1. La2Mn2O3S2 in I4/mmm: DFT-r2SCAN atomic volume 16.9 A^3/atom
2. InGeSe3 in R-3: r²SCAN+rVV10 atomic volume 25.5 A^3/atom